| compound | functional | remark | result |
|---|---|---|---|
| AlGaAs₂(001) [zincblende (100)]/BaWO₄(001) stack | r2SCAN+rVV10 | - | work of separation 0.777 J/m²; shortest distance across 2.09 Å; interface dipole 1.50 eV |
| YB₁₂(110)/cubic ZnS(110) stack | r2SCAN+rVV10 | this method failed a lab check: work of separation | work of separation 1.60 J/m² |
| P4/nmm PaAs2(001) on Im-3m W(110) | r2SCAN+rVV10 | - | work of separation 3.18 J/m²; shortest distance across 2.50 Å; contact potential -0.411 eV |
| Pm-3m SrZrO3(100) on F-43m GaAs(100), fit 2 | r2SCAN+rVV10 | - | work of separation 1.36 J/m²; shortest distance across 1.88 Å; interface dipole -1.14 eV |
| Nb(110)/cubic LaAlO₃(110) stack | r2SCAN+rVV10 | this method failed a lab check: work of separation | work of separation 2.17 J/m² |
| Fddd RuGa2(111) on Cmc21 K2S3(110) | r2SCAN+rVV10 | - | work of separation 0.897 J/m²; shortest distance across 2.21 Å; interface dipole 1.09 eV |
| P63/mmc InSe(0001) on P3121 Te(10-10) | r2SCAN+rVV10 | - | work of separation 0.230 J/m²; shortest distance across 3.49 Å; interface dipole 0.0333 eV |
| CdP₂(100)/Ba₂ZnO₃(001) stack | r2SCAN+rVV10 | - | work of separation 0.966 J/m²; shortest distance across 2.15 Å; interface dipole 1.74 eV |
| Im-3m Nb(100) on P4/nmm SnO(001) | r2SCAN+rVV10 | this method failed a lab check: work of separation | work of separation 1.23 J/m² |
| WO₃(001)/Si(110) stack, coincidence cell 2 | r2SCAN+rVV10 | - | work of separation 1.12 J/m²; shortest distance across 1.63 Å; interface dipole 1.05 eV |
| PtSn₂(111)/HfTe₂(0001) stack | r2SCAN+rVV10 | - | work of separation 0.434 J/m²; shortest distance across 3.07 Å; contact potential -0.523 eV |
| Cu₃Au(111)–TaC(001) interface | r2SCAN+rVV10 | - | work of separation 2.17 J/m²; work of adhesion (at most twice the metal's surface energy) 2.17 J/m²; contact angle 70.4 degrees; spacing 2.31 Å |
| Ca₂PI(101̄4)/MgO(100) stack | r2SCAN+rVV10 | - | work of separation 0.525 J/m²; shortest distance across 2.46 Å; interface dipole 0.869 eV |
| Y₂SiO₅(101̄)/SrBr₂(100) stack | r2SCAN+rVV10 | - | work of separation 1.11 J/m²; shortest distance across 2.41 Å; interface dipole -1.21 eV |
| YNi₂(110)/LaSn₃(110) stack | r2SCAN+rVV10 | - | work of separation 2.89 J/m²; shortest distance across 2.57 Å; contact potential -0.772 eV |
| I4/mmm MoSi2(001) on Pnma Ca3SiO(100), fit 2 | r2SCAN+rVV10 | this method failed a lab check: work of separation | work of separation 1.49 J/m² |
| RbErO₂(101̄4)/rhombohedral GeTe(112̄0) stack, coincidence cell 2 | r2SCAN+rVV10 | - | work of separation 0.690 J/m²; shortest distance across 1.78 Å; interface dipole -2.39 eV |
| ZrRh₃(110)/Mo₃Si(110) stack | r2SCAN+rVV10 | - | work of separation 5.65 J/m²; shortest distance across 2.46 Å; contact potential 0.567 eV |
| Fe₃C(110)/RbYS₂(101̄4) stack | r2SCAN+rVV10 | this method failed a lab check: work of separation | work of separation 1.35 J/m² |
| Na(110)/YB₄(100) stack | r2SCAN+rVV10 | - | work of separation 1.41 J/m²; shortest distance across 2.64 Å; contact potential -0.876 eV |
| P63/mmc Co(10-11) on Fm-3m Au(111), fit 3 | r2SCAN+rVV10 | - | work of separation 3.24 J/m²; shortest distance across 2.53 Å; contact potential -0.427 eV |
| C2/c Cu6Sn5(001) on P42/nmc HfO2(001) | r2SCAN+rVV10 | this method failed a lab check: work of separation | work of separation 0.665 J/m² |
| BaSrTi₂O₆(100) [perovskite (110)]/AlP(110) stack | r2SCAN+rVV10 | - | work of separation 1.59 J/m²; shortest distance across 1.82 Å; interface dipole -2.25 eV |
| Nb₄AlC₃(0001)/TiN(100) stack | r2SCAN+rVV10 | - | work of separation 2.55 J/m²; shortest distance across 2.23 Å; contact potential 1.83 eV |